Calculated properties

Compound; Space group; Case; Theory; Theoretical bandgap [eV]
C10H4N2S2; P-1, No. 2; -0.5% biaxial strain parallel to (010); MS2; 2.04
intermetallic TiAl7; Fm-3m, No. 225; -; PBEsol+DMFT; 0.00